Computed values

| crystal | space group | method | remark | E_form [eV per atom] | experiment |
|---|---|---|---|---|---|
| orthorhombic GaSbO₄ | Pnc2, no. 30 | AM05 | - | -1.49 | - |
| rhombohedral NbS₂ | R-3m, no. 166 | r²SCAN+D3(BJ) | - | -1.25 | NbS2 (phase not stated): formation enthalpy -356 kJ/mol (298.15 K) |
| In2Ga2S3Se | R3m | r²SCAN+D3(BJ) | - | -0.73 | - |
| tetragonal AlCuSiTe₄ | I-4, no. 82 | MACE-MPA-0 (machine-learned potential) | - | -0.24 | - |
| tetragonal PtPbO₄ | I4₁md, no. 109 | DFT (LDA) | doubtful: it includes the strain energy of another functional's geometry | -0.99 | - |
| monoclinic Zr₂Hf₃N₄ | C2/m, no. 12 | vdW-DF2 | doubtful: it includes the strain energy of another functional's geometry | -1.48 | - |
| tetragonal Tl₂ZnTa | P4/mmm, no. 123 | DFT-PBEsol | - | 0.50 | - |
| rhombohedral MoTaS₂Se₂ | R3m, no. 160 | rMS-RPBEl | doubtful: it includes the strain energy of another functional's geometry | -0.71 | - |